Q: What does r2SCAN with HSE06 band edges give for a nickel-for-gallium substitution in AlGa7As8 (F-43m) (an ordered alloy, on the 4a site with 4 As neighbours at a mean 2.46 Å) (remark: this method missed its lab check)?
A: The most positive stable charge is 0.00 e.

Task: estimate the DD-RSH-CAM result for Rh on Sc's site in cubic Sc2O3 (Ia-3) (on the 8a site with 6 O neighbours at a mean 2.12 Å) (remark: the carriers may be the host's own; a charge may not be stable; a further charge may be stable).
Answer: most positive stable charge 4 e

Task: estimate the DD-RSH-CAM result for interstitial Cu in luzonite Ga3AlAs4 (P-43m) (an ordered alloy) (remark: a lower state may be missing; this method missed its lab check).
Answer: most positive stable charge 1 e

Task: estimate the DD-RSH-CAM result for Bi on S's site in zinc-blende CdS (F-43m) (remark: a further charge may be stable; this method missed its lab check).
Answer: most positive stable charge 5 e and q_min (lowest stable charge state) -1 e

Task: estimate the DD-RSH-CAM result for Mn on Mg's site in MgZnO2 (Pmc21) (an ordered alloy) (remark: a charge may not be stable; this method missed its lab check).
Answer: most positive stable charge 3 e

Task: estimate the DD-RSH-CAM result for a chromium-for-aluminum substitution in Al3InP4 (P-43m) (an ordered alloy) (remark: a charge may not be stable; this method missed its lab check).
Answer: most positive stable charge 1 e

Task: estimate the r2SCAN+rVV10 with HSE06 band edges result for an yttrium-for-magnesium substitution in CdMg3Te4 (P-43m) (an ordered alloy) (remark: the carriers may be the host's own; a further charge may be stable; this method missed its lab check).
Answer: most positive stable charge 1 e

Task: estimate the DD-RSH-CAM result for silver at an interstitial site in sphalerite-type CdTe (remark: a lower state may be missing; this method missed its lab check).
Answer: most positive stable charge 1 e and q_min (lowest stable charge state) 0.00 e

Q: What does DFT-HSE06 give for interstitial Cr in gamma-InSe (R3m) (remark: a lower state may be missing; a further charge may be stable; this method missed its lab check)?
A: The most positive stable charge is 2 e and the q_min (lowest stable charge state) is 0.00 e.

Task: estimate the r2SCAN+rVV10 with HSE06 band edges result for a gold-for-antimony substitution in BiSbTe3 (P2/m) (an ordered alloy) (remark: a further charge may be stable; this method missed its lab check).
Answer: most positive stable charge -1 e and q_min (lowest stable charge state) -2 e

Q: What does r2SCAN with HSE06 band edges give for Si on O's site in rhombohedral LaAlO3 (R-3c) (remark: a further charge may be stable)?
A: The most positive stable charge is 6 e and the q_min (lowest stable charge state) is -2 e.

Task: estimate the DFT-HSE06 result for Be on Al's site in InAl3As4 (P-43m) (an ordered alloy) (remark: not checked against measurements).
Answer: most positive stable charge 0.00 e and q_min (lowest stable charge state) -1 e